Calculated properties

MACE-MPA-0 (machine-learned potential) predicts that Ag2Hg (P6/mmm, no. 191) has an energy of formation of 0.10 eV per atom. LDA predicts that TaTe2 (R-3m) has a lowest optical phonon at the zone centre (negative if imaginary) of 111.7 cm⁻¹. PET-OMat-S (machine-learned potential) gives ScBN2 (P3m1) an energy of formation of -0.72 eV per atom. r2SCAN gives CoNi3Si4 (Pmc21) a density of states within about 0.4 eV of the Fermi level of 0.285 states/eV per atom. PBEsol gives AgMgHBr2 (Pmmm) a hole mass (harmonic mean over directions) of 0.891 m_e. PBE predicts that RuCoIr2Si8 (P2/m, no. 10) (-3% uniaxial strain along [010]) has a volume of 14.7 Å³ per atom. PBEsol gives TiMoN (P3m1, no. 156) (remark: without LO-TO splitting) a top optical phonon of 599 cm⁻¹. r2SCAN gives MoSiC2 (P3m1, no. 156) (remark: doubtful) a density of states within about 0.2 eV of the Fermi level of 0.246 states/eV per atom.